Calculated properties

Ba₃CaMg₂ (#123) / HISS+SOC / D(E) averaged from about 0.2 eV below to about 0.2 eV above EF: 0.895 states/eV per atom
NiSe, (0001)-oriented slab, slab thickness of about 8 Å / DFT-r2SCAN / D(E) averaged from about 0.2 eV below to about 0.2 eV above EF: 0.776 states/eV per atom
Ir₂Sc₃Sn(110) surface (#123), 8.8 Å thick film / r2SCAN+D3(BJ)-ATM / D(E) averaged from about 0.2 eV below to about 0.2 eV above EF: 0.605 states/eV per atom
Hf₂N₆ScZr₃(010) surface (#12), 9.6 Å thick film / DFT-r2SCAN / D(E) averaged from about 0.2 eV below to about 0.2 eV above EF: 0.409 states/eV per atom
Nb₅Sn(100) surface (#65), 4.6 Å thick film / r2SCAN+SOC / D(E) averaged from about 0.2 eV below to about 0.2 eV above EF: 0.799 states/eV per atom
Hf₂S₄Se₂V (#12) / optB86b-vdW / D(E) averaged from about 0.2 eV below to about 0.2 eV above EF: 0.493 states/eV per atom / spin polarization around the Fermi energy: 88.57 % / maximum spin magnetic moment on a single atom: 1.099 μB
Ca3Pd2Ga3Ge (P-62m) / DFT-HSE06 (remark: doubtful) / D(E) averaged from about 0.2 eV below to about 0.2 eV above EF: 0.288 states/eV per atom
In₃S₂Se₂(001) surface (#12), 19.9 Å thick film / r2SCAN+SOC / D(E) averaged from about 0.2 eV below to about 0.2 eV above EF: 0.201 states/eV per atom
C₂Hf₂NZr (#164) / TASK / D(E) averaged from about 0.2 eV below to about 0.2 eV above EF: 0.141 states/eV per atom
CoFeNi₃(112̄0) surface (#160), 6.1 Å thick film / DFT-PBEsol / D(E) averaged from about 0.2 eV below to about 0.2 eV above EF: 1.125 states/eV per atom / spin polarization around the Fermi energy: -71.48 % / maximum spin magnetic moment on a single atom: 2.969 μB
Ba₂GaMg₂(001) surface (#15), 11.2 Å thick film / DFT-r2SCAN / D(E) averaged from about 0.2 eV below to about 0.2 eV above EF: 0.737 states/eV per atom
Cr2AlC (R3m), (11-20) surface, 8.4 Å film / DFT (LDA) / D(E) averaged from about 0.2 eV below to about 0.2 eV above EF: 0.764 states/eV per atom / spin polarization around the Fermi energy: 22.68 % / maximum spin magnetic moment on a single atom: 2.583 μB
Mg5Zr4 (I4/mmm), (101) surface, 7.6 Å film / DFT-HSE06 / D(E) averaged from about 0.2 eV below to about 0.2 eV above EF: 0.789 states/eV per atom
Ag₂CaMg₅ (#71) / mBEEF / D(E) averaged from about 0.2 eV below to about 0.2 eV above EF: 0.469 states/eV per atom
Fe13Si2 (C2/m), (001) surface, 14.0 Å film / WC / D(E) averaged from about 0.2 eV below to about 0.2 eV above EF: 0.857 states/eV per atom / spin polarization around the Fermi energy: -23.95 % / maximum spin magnetic moment on a single atom: 2.958 μB
La3Ag2Zn (P4/mmm), (110) surface, 10.6 Å film / r2SCAN+SOC / D(E) averaged from about 0.2 eV below to about 0.2 eV above EF: 0.980 states/eV per atom
CSbTi₂(112̄0) surface (#166), 9.6 Å thick film / rev-vdW-DF2 / D(E) averaged from about 0.2 eV below to about 0.2 eV above EF: 0.713 states/eV per atom
ZnSn2Bi (R3m) / DFT (LDA) / D(E) averaged from about 0.2 eV below to about 0.2 eV above EF: 0.419 states/eV per atom / average electron speed at the Fermi level: 8.444 10⁵ m/s
AuInTe₃Zr, (010)-oriented slab, approximately 8 Å thick, indexed in the unit cell of the ordered structure / DFT-r2SCAN / D(E) averaged from about 0.2 eV below to about 0.2 eV above EF: 0.117 states/eV per atom
BaPt₂Sb₂(110) surface (#12), 19.1 Å thick film / r2SCAN+rVV10+SOC / D(E) averaged from about 0.2 eV below to about 0.2 eV above EF: 0.484 states/eV per atom
InScZr₄(010) surface (#65), 14.1 Å thick film / WC / D(E) averaged from about 0.2 eV below to about 0.2 eV above EF: 1.542 states/eV per atom
GeYZr, (100)-oriented slab, ~8 Å thick, indexed on the ordered crystal's axes, outermost Y replaced by Dy / DFT-PBEsol / D(E) averaged from about 0.2 eV below to about 0.2 eV above EF: 2.142 states/eV per atom / spin polarization around the Fermi energy: -51.98 % / maximum spin magnetic moment on a single atom: 4.618 μB
NbNi₂(101̄0) surface (#194), 12.3 Å thick film / DFT (LDA) / D(E) averaged from about 0.2 eV below to about 0.2 eV above EF: 1.352 states/eV per atom
As₂Pd₈Pt(110) surface (#12), 3.8 Å thick film / DFT-PBEsol / D(E) averaged from about 0.2 eV below to about 0.2 eV above EF: 0.800 states/eV per atom
Cu₄PdPt₅ (#123) / DFT-PBEsol (remark: doubtful) / D(E) averaged from about 0.2 eV below to about 0.2 eV above EF: 1.088 states/eV per atom
CoLaNiP₂(100) surface (#119), 3.8 Å thick film / r2SCAN+rVV10 / D(E) averaged from about 0.2 eV below to about 0.2 eV above EF: 0.353 states/eV per atom / maximum spin magnetic moment on a single atom: 0.000 μB
Mo₂Nb(001) surface (#139), 14.3 Å thick film / DFT-HSE06 / D(E) averaged from about 0.2 eV below to about 0.2 eV above EF: 0.913 states/eV per atom
Ag₄AuIn(100) surface (#12), 4.3 Å thick film / DFT-r2SCAN (remark: doubtful) / D(E) averaged from about 0.2 eV below to about 0.2 eV above EF: 0.353 states/eV per atom
Sr2Zn3 (Cmce) / DFT-HSE06 / D(E) averaged from about 0.2 eV below to about 0.2 eV above EF: 0.391 states/eV per atom
La₃Mn₂N₅ (#71) / DFT-HSE06 (remark: not the ground state) / D(E) averaged from about 0.2 eV below to about 0.2 eV above EF: 0.207 states/eV per atom / spin polarization around the Fermi energy: -82.53 % / maximum spin magnetic moment on a single atom: 3.116 μB
CN₃Zr₄(110) surface (#123), 11.5 Å thick film / r2SCAN+D3(BJ) / D(E) averaged from about 0.2 eV below to about 0.2 eV above EF: 0.345 states/eV per atom
Ag₃Au₄Pd(100) surface (#139), 8.1 Å thick film / r2SCAN+SOC / D(E) averaged from about 0.2 eV below to about 0.2 eV above EF: 0.291 states/eV per atom